DFT results

- BaCd2(PO4)2 (R-3): r²SCAN 2p orbital population per O atom (occupied states) 5.1, occupied O 2p band center relative to the valence band maximum -2.63 eV
- Ca6CuSb2 (P-62m): r2SCAN+rVV10 C11 71.0 GPa, C12 22.9 GPa, C13 22.0 GPa, C33 62.8 GPa, C44 29.0 GPa
- K2Zr6O13 (C2/m): r2SCAN shifted to the HSE06 gap n (E ∥ b, λ = 589 nm) 1.87, principal refractive index at 589 nm (4° from a) 1.89, refractive index at 589 nm nearly normal to the ab plane 1.95
- BaIn2As2 (P2/m): r2SCAN+rVV10 C46 4.4 GPa
- Ag2Sb (C2/m): r²SCAN unscreened plasma frequency 5.80 eV, RMS Fermi velocity 9.08 ×10⁵ m/s, ρλ 14.5 ×10⁻¹⁶ Ω m², minimum unscreened plasma frequency 4.41 eV, maximum plasma frequency 7.26 eV, figure of merit ρλ along the optimal transport axis 9.97 ×10⁻¹⁶ Ω m²
- Ni(N2H4)3(NO3)2 (P-3c1): r2SCAN+rVV10 electron DOS effective mass 9.3 m₀, N_C (300 K) 7.1e+20 cm^-3, energy offset of the next same-spin conduction band 0.00 eV, m_h* 50 m₀, valence-band density-of-states effective mass 27 m₀, effective density of states for holes at T = 300 K 3.5e+21 cm^-3
- ZrNi4B (P6/mmm): r²SCAN 4d orbital population per Zr atom (occupied states) 3.0, centroid of the occupied Zr 4d PDOS (E_F = 0) -2.99 eV, 3d orbital population per Ni atom (occupied states) 8.8, centroid of the occupied Ni 3d PDOS (E_F = 0) -2.46 eV, 2p orbital population per B atom (occupied states) 2.7, centroid of the occupied B 2p PDOS (E_F = 0) -4.85 eV
- RbAu3S2 (P-3m1): r2SCAN+rVV10 electron DOS effective mass 0.90 m₀, N_C (300 K) 2.1e+19 cm^-3, ΔE to next CB 0.93 eV, m_h* 0.50 m₀, valence-band density-of-states effective mass 0.97 m₀, effective density of states for holes at T = 300 K 2.4e+19 cm^-3
- MnPt9Ge2 (P4/mmm): r²SCAN average Bader volume per Mn atom 9.6 Å3, average Bader volume per Pt atom 16.5 Å3, average Bader volume per Ge atom 11.9 Å3
- CaRh2Si (P63/mmc): r²SCAN calculated bandgap 0.0 eV
- C10H10CdCl2N2S2 (C2/c): r2SCAN+rVV10 electron DOS effective mass 3.9 m₀, N_C (300 K) 2e+20 cm^-3, ΔE to next CB 0.00 eV, m_h* 5.6 m₀, valence-band density-of-states effective mass 7.9 m₀, effective density of states for holes at T = 300 K 5.6e+20 cm^-3
- Zr2PdAu (Pmc2_1): r²SCAN bulk modulus K 143 GPa
- K2CrCl5·H2O (Pnma): r2SCAN+U spacing between the uppermost valence band and the next one of like spin 0.00 eV
- Cs2Bi2PuS6 (C2/m): r2SCAN+rVV10 absolute value of the nuclear quadrupole coupling constant of bismuth 38.6 MHz, max. NQR freq. (Bi) 6.24 MHz
- Ca2PdP (P21/m): r²SCAN unscreened plasma frequency 2.23 eV, RMS Fermi velocity 2.71 ×10⁵ m/s, ρλ 29.1 ×10⁻¹⁶ Ω m², minimum unscreened plasma frequency 1.23 eV, maximum plasma frequency 2.78 eV, figure of merit ρλ along the optimal transport axis 21.2 ×10⁻¹⁶ Ω m²
- BiCrO3 (R3c): r2SCAN+U valence-band hole effective mass within the ab plane 2.0 m₀, m_h* along c 3.5 m₀